p(2×2)-reconstructed Si(100) slab (initially adsorbate-free, tilted dimers) with HBr added at an areal density of 3.4 nm⁻², recoil ejection of H from the surface, H recoil perpendicular to and away from the surface, site 0.62 Å below the outermost atom, 1 H–Si surface bond, cell area 1.18 nm², 0 K | HSE06 on r2SCAN geometries (remark: the same calculation in r2SCAN missed its lab check on differences between elements' cohesive energies) | energy to remove a neutral H atom to infinity without relaxation 3.50 eV
V_Ga near the HfO2/GaAs(110) interface, depth 1.1 Å into GaAs from interface 2 (bottom GaAs(110)/HfO2 interface), bonded to 3 As and 1 O | HSE06 (remark: one site in one model; includes a wider rearrangement of the stack; the defect moves or rebonds away from this site; not converged with the cell's size; this method missed its lab check; includes rebonding) | ΔQ (-1/-3) 25.0 amu^½ Å
Ru2Al3 in I4/mmm, Os2Al3-type structure, in shear on (110) along [1-10], other stresses relaxed | r2SCAN | linear-elastic shear modulus 110 GPa
F on O's site in amorphous InGaZnO4, at an O site originally bonded to Ga at 1.83 Å, Zn at 1.93 Å, Zn at 1.96 Å | HSE06 (relaxed in HSE06) (remark: a learned potential made the glass; not checked against measurements; one site in one model; one of its charges may have a lower form; the ion has left its site, so it's more like an interstitial near a neutral vacancy; includes a lasting rearrangement of the glass) | (-1/+1) defect level below the bottom of the conduction band -0.98 eV
amorphous In-Ga-Zn oxide (In:Ga:Zn = 4:1:1), O atom (bonded to 2 In and 1 Ga at 1.84 to 2.10 Å), defect-free, quenched sample 5 | HSE06 on r2SCAN geometries (remark: such values missed their lab check; a learned potential made the glass) | nuclear quadrupole coupling constant C_Q of ¹⁷O 6.27 MHz
gaseous SiFCl, name: chlorofluorosilylene | G0W0@ωB97X-D3(BJ)//ωB97X-D3(BJ) | electron binding energy of occupied level 1, numbered downward from the highest with degenerate levels taken together 10.6 eV | electron binding energy of occupied level 2, numbered downward from the highest with degenerate levels taken together 12.5 eV | electron binding energy of occupied level 3, numbered downward from the highest with degenerate levels taken together 12.7 eV | electron binding energy of occupied level 4, numbered downward from the highest with degenerate levels taken together 15.3 eV | electron binding energy of occupied level 5, numbered downward from the highest with degenerate levels taken together 16.4 eV | electron binding energy of occupied level 6, numbered downward from the highest with degenerate levels taken together 18.9 eV
reaction CH2* + O* → CH* + OH* on the Ir(100) surface | harmonic transition-state theory on r2SCAN+rVV10//rev-vdW-DF2 (remark: the same calculation in rev-vdW-DF2 missed its lab check on barriers; a lower minimum lies just before the saddle) | common logarithm of the rate constant of the forward reaction in s⁻¹ per site, at 200 °C and unit coverages 8.0 | common logarithm of the rate constant of the forward reaction in s⁻¹ per site, at 300 °C and unit coverages 8.8 | common logarithm of the rate constant of the forward reaction in s⁻¹ per site, at 400 °C and unit coverages 9.4
the gas-phase oxygen transfer RhH(CO)3 + N2O → RhH(O)(CO)3 + N2 | CCSD(T)//ωB97X-D3(BJ) (remark: the same calculation in ωB97M-V missed its lab check on activation energies; part of the path wasn't followed, so the barrier may be higher; a far lower saddle may exist; its basis overbinds saddles with such heavy atoms, so the barrier is probably too low) | singlet TS enthalpy relative to isolated reactants (T = 298 K) 174.6 kJ mol⁻¹
Al3YN4 in Cm, monoclinic, Pt_Y, alloy with an ordered atomic arrangement | DD-RSH-CAM (remark: spin-orbit coupling matters here, and is left out; less sure for a partly filled d or f shell) | (+1/+2) defect level above the top of the valence band 0.90 eV | (+1/+2) defect level below the bottom of the conduction band 3.36 eV | (0/+1) defect level above the top of the valence band 1.76 eV | (0/+1) defect level below the bottom of the conduction band 2.49 eV | (-1/0) defect level above the top of the valence band 2.49 eV | (-1/0) defect level below the bottom of the conduction band 1.77 eV
hafnon (HfSiO4), Pd_Si, chemical potentials referenced to the elemental phases | HSE06 (remark: a hybrid suits this metal reservoir poorly; not checked against measurements) | defect formation energy E^f for a mid-gap Fermi level 10.18 eV | most stable charge state with the Fermi level at midgap -1 e | energy of formation for net charge +1 with the electron chemical potential at the VBM 10.37 eV | energy of formation for net charge 0 with the electron chemical potential at the VBM 11.46 eV | energy of formation for net charge -1 with the electron chemical potential at the VBM 13.81 eV | energy of formation for net charge -2 with the electron chemical potential at the VBM 17.49 eV
Si-O bond-breaking step in wet etching of low-k SiCOH (modeled by the Si(CH3)(OH)2-OSiH3 cluster) by HF in water, no further explicit waters, etchant at 1 mol/L, associative path | ωB97M-V/C-PCM//B3LYP-D4 (remark: this method missed its lab check) | Gibbs free energy of association of the separated reactants into the reactant complex at 25 °C 3.2 kJ mol⁻¹ | relative Gibbs energy of TS1 (Si-F bond forming and H transfer, 25 °C, separated reactants taken as zero) 102.0 kJ mol⁻¹ | ΔG of the adduct intermediate with respect to the separate reactants at 25 °C 60.4 kJ mol⁻¹ | ΔG_TS2 (Si-O breaking + H transfer, T = 25 °C, relative to the free reactants) 97.7 kJ mol⁻¹ | ΔG of the product complex vs. separated reactants (25 °C) -7.4 kJ mol⁻¹
interstitial H near the interface of SiO2 on relaxed Si0.5Ge0.5(001), d = 1.0 Å into a-SiO2 (interface 2), coordination 1 Ge + 1 Si for charge +1 and 1 Si for charge -1 | HSE06 (remark: one site in one model; this method missed its lab check) | Fermi-contact term A_iso for Ge-73, atom of highest spin density, q = 0 -92.9 MHz
clean nickel (111) surface, ordered monolayer of the phosphonic acid C8H19O3P (R-PO(OH)2 → RPO3H* + ½ H2, R = octyl), 1-molecule cell, 3.85 molecules/nm² | BEEF-vdW on rev-vdW-DF2 geometries (remark: not checked against measurements; uncertain by about 0.2 μB) | m_spin(coated FM slab) − m_spin(uncoated FM slab) 0.2 μB per molecule
a shorted capacitor of polar (Pca21) ZrO2 (001) between W(110) electrodes, 8 cation planes thick, bcc W strained to fit the film, abrupt single-domain model, polarization counted from cubic fluorite, with 1/2 H added for each outermost cation at its top interface, polarized toward the top interface | r2SCAN+rVV10 (remark: not checked against measurements; includes any change in the interface's reconstruction) | H incorporation energy at the interface vs. the stoichiometric interface and H2 at 0 K (uncorrected) -0.70 eV per H added
NbSi2 in P6222, hexagonal, vacancy-mediated migration of Sn, at a Si lattice site with a paired Si vacancy, rich limits bounded by the pure elements or by spontaneously forming vacancies, no competing compounds included | r2SCAN (remark: this method missed its lab check; diffusion in real samples may be far faster) | activation energy of diffusion with equilibrium vacancies, Nb-rich 2.23 eV | activation energy of diffusion with equilibrium vacancies, Si-rich 3.03 eV
bare NiAl(110), ordered monolayer of the phosphonic acid C6H2F5O3P (R-PO(OH)2 → RPO3H* + ½ H2, R = pentafluorophenyl), 2.89 molecules per nm², 1 per cell | optB88-vdW on rev-vdW-DF2 geometries (remark: not checked against measurements; noisy by about 0.05 eV) | substrate workfunction (WF) before SAM deposition 4.89 eV